Simulation summary

We ran r2SCAN on CdLi4O3 [R-3m] and found that its volume is 9.3 Å³/atom.
We ran r2SCAN on Ni2CeB2 [I4/mmm] and found that its largest atomic moment is 0.70 μB, its magnetisation is 0.19 T, its size of the spin polarisation at Fermi level is 1 % and its lead of parallel spins over the best other order is 21 meV per magnetic atom.
When Li2ZnSi [F-43m] is calculated with r2SCAN, the formation energy is -0.29 eV/atom.
When MnTaAs2F [Ima2] is calculated with r²SCAN+rVV10, the spin polarisation of a current along its best direction is 0.0 %, the largest altermagnetic splitting is 0.00 eV, the mean altermagnetic splitting is 0.000 eV and the lead of the best altermagnetic order over the best other is -51.5 meV per magnetic atom.